At the r²SCAN level, a Ga atom (bonded to 4 O at 1.82 to 1.90 Å) in amorphous In-Ga-Zn-O (In:Ga:Zn = 1:3:6) (defect-free, quenched sample 7) (remark: such values missed their lab check; a learned potential made the glass) shows a quadrupole coupling C_Q of ⁷¹Ga of 18.3 MHz and a field-gradient asymmetry η of 0.36.

At the HSE06 on r2SCAN geometries level, an In atom (bonded to 5 O at 2.06 to 2.31 Å) in amorphous In-Ga-Zn oxide (In:Ga:Zn = 10:1:1) (defect-free, quenched sample 7) (remark: such values missed their lab check, which had only other elements; a learned potential made the glass; the sign means little, as η is near 1) shows a quadrupole coupling C_Q of ¹¹⁵In of 140 MHz.

According to HSE06 on r2SCAN geometries, InGaZnO4 (R3m) with Te on 11.1% of the In sites (1.4×10²¹ cm⁻³) (crystal with Ga and Zn in separate layers, periodic array of neutral dopants, at the undoped r2SCAN lattice, site symmetry m, no spin-orbit coupling) (remark: not checked against measurements; another form is close in energy, and other methods may prefer it) has a computed mean energy of the Te s level in the gap (above the valence band edge) of 1.07 eV, a computed bottom of the Te s level in the gap (above the valence band edge) of 1.04 eV, a computed top of the Te s level in the gap (above the valence band edge) of 1.11 eV, a filling of the Te s level in the gap of 100 % and a share on Te of the Te s level in the gap of 27 %.

At the r2SCAN+rVV10 level, a 2-atom Ta cluster on the β-Si3N4(10-10) surface terminated by 4.5 NH2 and 4.5 NH per nm² (lowest heaped or upright form) (remark: may include a change of the surface itself) shows a shortest Ta-Ta distance within the cluster of 2.23 Å, a shortest distance to a surface N atom of 2.33 Å, a net Bader charge on the cluster of 0.19 e, a net Hirshfeld spin moment on the cluster of 0.2 μB and an adhesion energy against the free cluster frozen in this shape (positive if bound) of 2.94 eV.

According to HSE, the In_{Ga}-V_{Ga} complex in β-gallium sesquioxide (charge -2, spin 1/2, on the Ga site with 4 O at a mean 1.84 Å and the Ga site with 6 O at a mean 2.00 Å, about Cs symmetry, nucleus: O with 2 Ga at 1.97 to 1.98 Å, with the most spin) has a net p spin on the atom (in its PAW sphere) of 0.732 electrons.

At the ωB97M-V/SMD//B3LYP-D4 level, the saddle point for acidic hydrolysis of the Cd-Te bond in Cd(OH)(H2O)2-TeH, a cluster model of CdTe, by H3O⁺ in water (3 further explicit waters, etchant at 1 mol/L, hydrolysis; at this point: Cd-O forms and Cd-Te breaks) shows a Cd-Te Wiberg bond order (bond to the leaving group) of 0.08, an intrinsic atomic orbital charge on the central Cd of 1.57 e, an intrinsic atomic orbital charge on the leaving Te of -0.74 e and a Cd-O Wiberg bond order (forming bond) of 0.10.

At the PBEsol (partly with r2SCAN force constants) + T-matrix and Boltzmann transport level, V_N in indium mononitride (charge +1, no free-carrier scattering, 1e20 defects/cm³, averaged over directions) (remark: the same calculation in r2SCAN missed its lab check on dopants that give free carriers; the defect's scattering is probably a little low; the host's gap nearly or wholly closes in this functional; a lower structure may have been missed; this charge state may not be the stable one) shows a reduction of the lattice thermal conductivity at 300 K of 66 % and an added thermal resistivity at 300 K of 17 m K/kW.

At the harmonic transition-state theory on rev-vdW-DF2 level, Ir(CH2CHCH2)3* → Ir(CH2CHCH2)2* + CH2CHCH2* on Ir(211) precovered with 7.7 O atoms/nm² (1.82 nm² cell) (remark: this method missed its lab check on clean surfaces' barriers; may be too fast, as any rise to the separated fragments isn't counted) shows a log10 of the forward rate constant in s⁻¹ (200 °C) of 4.5, a log10 of the forward rate constant in s⁻¹ (300 °C) of 5.8, a log10 of the forward rate constant in s⁻¹ (400 °C) of 6.8 and a log10 of the reaction probability per collision from the gas (300 °C, if the layer doesn't block it) of 0.0.

According to r2SCAN+rVV10, the reaction Ba(C2H5)* + F* + C2H6(g) → Ba(C2H5)2* + HF(g) at a top Ba atom (originally bonded to 7 F) on BaF2 surface with (111) orientation (1.48 nm² cell) (remark: not checked against measurements) has a reaction energy of the ligand's uptake of 3.24 eV.

According to HSE06 on r2SCAN geometries, a Ga atom (bonded to 4 O; 3.65 Å from the defect) at interstitial H (charge +1; as a hydroxyl; nearest metals Zn at 2.3 Å, Zn at 2.4 Å, Ga at 2.5 Å, Zn at 2.5 Å and Zn at 2.5 Å) in amorphous Ga-Zn-O with Ga:Zn = 1:2 (remark: such values missed their lab check; a learned potential made the glass) has a quadrupole coupling C_Q of ⁷¹Ga of -21.3 MHz.

According to HSE06 on r2SCAN geometries, the 12 Zn atoms in amorphous In-Ga-Zn-O (In:Ga:Zn = 2:3:1) (defect-free, quenched sample 3) (remark: such values missed their lab check; a learned potential made the glass) has a mean size of the quadrupole coupling C_Q of ⁶⁷Zn (over all) of 22.9 MHz, a mean size of the quadrupole coupling C_Q of ⁶⁷Zn (over the 6 bonded to 4 O) of 22.1 MHz and a mean size of the quadrupole coupling C_Q of ⁶⁷Zn (over the 5 bonded to 5 O) of 18.8 MHz.

At the PBEsol ΔSCF on r2SCAN+rVV10 geometries level, a Si atom (in Cl3Si; bonded to 3 Cl, and to O of the surface) of reacted SiCl4 (split into Cl3Si (on Hf and O) and Cl (on Hf)) on pristine (001) facet of m-HfO2 (coverage 0.95 per nm²) (remark: not checked against measurements; the surface is metastable, as it has a lower form; includes a rearrangement of the slab; other products may be lower) shows a core-level Si 2p3/2 binding-energy shift (relative to Si bonded to 4 Cl in gaseous SiCl4) of -1.08 eV.